The etch step *Al + *OH + HBr(g) → *Al-Br + H2O(g) (HBr turning OH into H2O) on a-Al2O3 surface, OH coverage 7.2 nm⁻² (lateral cell area of 1.11 nm²) was studied in r2SCAN+rVV10 (remark: one patch of a glass that a learned potential made; other bonds change too; the saddle covers only a later part of the step; the surface is metastable, as it has a lower form), where its interatomic Al-Br distance in the activated complex (bond made by the reaction) equals 3.05 angstrom, its interatomic O-H distance in the activated complex (bond made by the reaction) equals 0.99 angstrom, its Br-H separation at the saddle point (bond broken in the reaction) equals 2.27 angstrom, its O-Al separation at the saddle point (bond broken in the reaction) equals 1.86 angstrom and its lower bound for the TS imaginary mode (magnitude) equals 31 1/cm. Within PBE0-D3(BJ), gaseous Ni(CH2CHCH2)2 is found to have a permanent dipole moment of 0.01 D, a highest occupied molecular orbital energy of -6.37 eV, a calculated HOMO/LUMO gap, ΔE(H-L) of 6.18 eV, a zero-point vibrational energy of 371.0 kJ mol⁻¹ and a standard molar entropy S°_m(298 K) of 355 J/(mol K). the pre-reactive complex for the protonolysis reaction TiCl4 + HCOOH → Ti(HCOO)Cl3 + HCl in the gas phase (2S+1 = 1) was studied in PW6B95-D3(BJ)//ωB97X-D3(BJ) (remark: not checked against measurements), where its enthalpy relative to the separated reactants at 298 K equals -35.5 kJ mol⁻¹. the gas-phase reaction InMe2Cl → InMeCl + Me was studied in r2SCAN-D4//PBE0-D3(BJ) (remark: not checked against measurements), where its ΔH_diss(298 K) of the bond equals 234.4 kJ mol⁻¹.